{"compound": "SnZrPb2O6", "space_group": "I4/m", "system": "under 4 GPa pressure", "method": "DFT-PBEsol", "lattice constant a [Å]": 5.698, "lattice constant c [Å]": 8.247, "density [g/cm³]": 8.936, "mean distance to the nearest neighbour [Å]": 2.162, "shortest distance from O to its first shell of neighbours [Å]": 2.048, "longest distance from O to its first shell of neighbours [Å]": 2.070}
{"compound": "ordered Zr0.5Ti0.5Si", "space_group": "Pmn2_1", "method": "DFT-PBEsol", "lattice constant a [Å]": 3.702, "lattice constant b [Å]": 6.696, "lattice constant c [Å]": 5.140, "density [g/cm³]": 5.090, "mean distance to the nearest neighbour [Å]": 2.526, "shortest distance from Zr to its first shell of neighbours [Å]": 2.680}
{"compound": "strontium titanium oxide", "space_group": "P4mm", "method": "DFT-PBEsol", "lattice constant a [Å]": 3.888, "lattice constant c [Å]": 3.903, "density [g/cm³]": 5.164, "mean distance to the nearest neighbour [Å]": 2.074, "measured": "SrTiO3 (Pm-3m): density 5.13 g/cm³ (specific gravity)"}
{"compound": "HfZr2TiO8", "space_group": "Cmmm", "method": "DFT-PBE", "lattice constant a [Å]": 6.812, "lattice constant b [Å]": 6.842, "lattice constant c [Å]": 6.372, "density [g/cm³]": 6.002, "mean distance to the nearest neighbour [Å]": 2.036}
{"compound": "TiSiC2", "space_group": "P6_3mc", "system": "(0001)-plane biaxial strain: -1%", "method": "DFT-PBE", "lattice constant a [Å]": 3.205, "lattice constant c [Å]": 10.51, "density [g/cm³]": 3.550, "mean distance to the nearest neighbour [Å]": 1.921, "shortest distance from C to its first shell of neighbours [Å]": 1.888, "longest distance from C to its first shell of neighbours [Å]": 2.121}
{"compound": "TaPb2LaO6", "space_group": "C2/m", "method": "DFT-r2SCAN", "lattice constant a [Å]": 10.07, "lattice constant b [Å]": 5.904, "lattice constant c [Å]": 6.270, "density [g/cm³]": 8.859, "mean distance to the nearest neighbour [Å]": 2.129, "β of the conventional cell [°]": 123.4}
{"compound": "PtTa4C4Sn", "space_group": "P3m1", "method": "DFT-r2SCAN", "lattice constant a [Å]": 3.590, "lattice constant c [Å]": 14.20, "density [g/cm³]": 11.38, "mean distance to the nearest neighbour [Å]": 2.145}
{"compound": "PbSnBa2O6", "space_group": "P4/mmm", "method": "DFT-PBEsol", "lattice constant a [Å]": 4.212, "lattice constant c [Å]": 8.435, "density [g/cm³]": 7.729, "mean distance to the nearest neighbour [Å]": 2.254, "shortest distance from Ba to its first shell of neighbours [Å]": 2.947, "longest distance from Ba to its first shell of neighbours [Å]": 3.014}